Formula	Space group	System	Theory	Remark	Result
ScTe3	-	neutral Sc vacancy in a sheet, 32-atom cell	hybrid DFT (HSE06)	doubtful	N(E) within ~0.4 eV of E_F 0.342 states/eV per atom
HfTa3Mn8	P3m1	Co substituting for Mn (site 4 of 4), 4.17% Co	r2SCAN+rVV10	doubtful: the cells may be in different spin or electronic states, so their differences needn't come from the stated change	N(E) within ~0.4 eV of E_F 0.843 states/eV per atom; spin polarization ratio near the Fermi energy 5.35 %; total spin moment per cell 28.87 Bohr magnetons
CaLa4Se5	I4/m	-	GAM	-	N(E) within ~0.4 eV of E_F 1.175 states/eV per atom
Ca2 Cu4 La1 Si4	Immm	neutral Cu_Si center (3-fold site), 33-atom simulation cell	DFT (LDA)	-	N(E) within ~0.4 eV of E_F 0.451 states/eV per atom
ScTiN	Pnma	neutral Ti vacancy, 24-atom cell	DFT (r2SCAN)	-	N(E) within ~0.4 eV of E_F 0.761 states/eV per atom
Al1 Pd5 Sc2	Pbam	-	hybrid DFT (HSE06)	-	N(E) within ~0.4 eV of E_F 0.416 states/eV per atom
Ca1 Hf1 Pd6	P4/mmm	Na_Ca center, substitution level 1/4	hybrid DFT (HSE06)	-	N(E) within ~0.4 eV of E_F 0.332 states/eV per atom
Al8 Ir2 Ti1	Immm	Pb_Al center (next to 7 Al, 3 Ir and 1 Ti), 2.5% Pb doping	rVV10	doubtful: the average over energy may be far from the value at the Fermi level itself, and can even change the other way	N(E) within ~0.4 eV of E_F 0.325 states/eV per atom
Ca5 Ga3	Fmmm	Na_Ca center (4-fold site), substitution level 1/20	DFT-PBEsol	-	N(E) within ~0.4 eV of E_F 0.859 states/eV per atom
In2Ga5GeP2Sb6	P1	close pair	DFT-PBEsol	-	N(E) within ~0.4 eV of E_F 0.123 states/eV per atom; pair interaction energy (negative = attractive) -0.134 eV
Ru6CoCuAl8	P4/mmm	-	hybrid DFT (HSE06)	doubtful	N(E) within ~0.4 eV of E_F 0.333 states/eV per atom
Ca2 Ga1 Ir2	Immm	-	DFT (r2SCAN)	-	N(E) within ~0.4 eV of E_F 0.455 states/eV per atom